At the r2SCAN+U level, MnFeV2O6 in P1 shows a rigidity modulus of 67 GPa and a Young's modulus of elasticity of 177 GPa. According to r2SCAN, KBaZnFeO4 in P-1 has a rigidity modulus of 22 GPa and a Young's modulus of elasticity of 59 GPa. According to r2SCAN, the molybdenum carbide Mo3C2 in P-3m1 has a rigidity modulus of 141 GPa and a Young's modulus of elasticity of 366 GPa. According to r2SCAN, the titanium nitride Ti9N in P-3m1 has a rigidity modulus of 53 GPa and a Young's modulus of elasticity of 140 GPa. At the r2SCAN level, intermetallic Zr3Os4Zn in Im-3m shows a rigidity modulus of 95.6 GPa and a Young's modulus of elasticity of 250 GPa. According to r2SCAN, NbO(PO4) in P41212 has a rigidity modulus of 40 GPa and a Young's modulus of elasticity of 106 GPa. According to r2SCAN+rVV10, the magnesium mercury telluride MgHg7Te8 in F-43m has a rigidity modulus of 13 GPa and a Young's modulus of elasticity of 36 GPa. According to r2SCAN+U, the iron molybdenum oxide Fe2MoO6 in P63/m has a rigidity modulus of 30 GPa and a Young's modulus of elasticity of 80 GPa. According to r2SCAN, intermetallic NbSn in P213 has a rigidity modulus of 46 GPa and a Young's modulus of elasticity of 124 GPa. At the r2SCAN level, the gadolinium indium oxide Gd3InO6 in R-3 shows a rigidity modulus of 55 GPa and a Young's modulus of elasticity of 147 GPa. At the r2SCAN level, V3SiC2 in P63/mmc shows a rigidity modulus of 134 GPa and a Young's modulus of elasticity of 338 GPa. At the r2SCAN level, intermetallic Pd2Pt2In in C2/c shows a rigidity modulus of 47 GPa and a Young's modulus of elasticity of 130 GPa. According to r2SCAN, intermetallic TiMoBe4 in P63/mmc has a rigidity modulus of 132 GPa and a Young's modulus of elasticity of 312 GPa. According to r2SCAN, intermetallic Co18Ni8Sn in Im-3m has a rigidity modulus of 67 GPa and a Young's modulus of elasticity of 179 GPa. According to r2SCAN, Nb33B6N14 in P321 has a rigidity modulus of 130.3 GPa and a Young's modulus of elasticity of 336 GPa. At the r2SCAN level, the sodium iron ruthenium oxide Na2Fe2Ru2O9 in P-3c1 shows a rigidity modulus of 54 GPa and a Young's modulus of elasticity of 144 GPa. At the r2SCAN level, Co2CuAl3 in P-3m1 shows a rigidity modulus of 93 GPa and a Young's modulus of elasticity of 234 GPa. According to r2SCAN, intermetallic Ti4Mn in P213 has a rigidity modulus of 24 GPa and a Young's modulus of elasticity of 66 GPa. At the r2SCAN+rVV10 level, CaY2S4 in I-4m2 shows a rigidity modulus of 41 GPa and a Young's modulus of elasticity of 102 GPa. According to r2SCAN+rVV10, the magnesium telluride MgTe in P6422 has a rigidity modulus of 15 GPa and a Young's modulus of elasticity of 39 GPa. According to r2SCAN, the barium cobalt oxide BaCoO2 in I-42d has a rigidity modulus of 28 GPa and a Young's modulus of elasticity of 76 GPa. At the r2SCAN+rVV10 level, InAlSb2 in P-4m2 shows a rigidity modulus of 27 GPa and a Young's modulus of elasticity of 68 GPa. At the r2SCAN+U level, PbFe2TeO6 in Cmc21 shows a rigidity modulus of 46 GPa and a Young's modulus of elasticity of 118 GPa. At the r2SCAN level, CsClO4 in P4/n shows a rigidity modulus of 9 GPa and a Young's modulus of elasticity of 23 GPa. According to r2SCAN, intermetallic Mn4Rh3Pt in I4/mmm has a rigidity modulus of 89 GPa and a Young's modulus of elasticity of 226 GPa. According to r2SCAN, V2CS2 in R-3m has a rigidity modulus of 35 GPa and a Young's modulus of elasticity of 87 GPa. At the r2SCAN level, Ni18AlO38 in P-3 shows a rigidity modulus of 43 GPa and a Young's modulus of elasticity of 106 GPa. At the r2SCAN+rVV10 level, the potassium manganese aluminum oxide K3Mn5Al2O14 in Cm shows a rigidity modulus of 39 GPa and a Young's modulus of elasticity of 102 GPa. According to r2SCAN+U, the copper cadmium osmium oxide CuCd3Os4O14 in C2 has a rigidity modulus of 91 GPa and a Young's modulus of elasticity of 236 GPa. At the r2SCAN level, MnFe2O4 in R-3 shows a rigidity modulus of 22 GPa and a Young's modulus of elasticity of 63 GPa. According to r2SCAN+U, the manganese titanium oxide Mn2TiO6 in Pnc2 has a rigidity modulus of 126 GPa and a Young's modulus of elasticity of 320 GPa. According to r2SCAN+U, SrLaFeMoO6 in P21 has a rigidity modulus of 78 GPa and a Young's modulus of elasticity of 203 GPa.